compound; space group; system; functional; magnetic moment per atom [Bohr magnetons per atom]
trigonal TiW3NbC5; P3m1; -; LDA; 0.00
cubic Cr4MnCaSe8; F-43m; +1% uniaxial strain along [111]; HSE06; 1.21